Simulation summary

Crystal  Space group  System  Functional  Remark  Result
tetragonal AuCa₂Ge₄Ir₃  P4̄m2  neutral Au antisite on the Ge site (Au_Ge) (site 2 of 3), 30-atom supercell, referenced to the pure elements  MACE-MPA-0 (machine-learned potential)  -  defect formation energy 1.25 eV
tetragonal Fe₃Mn₃Ni₄  P4/mmm  -  DFT-HSE06  doubtful: it includes the strain energy of another functional's geometry  energy of formation 0.20 eV/atom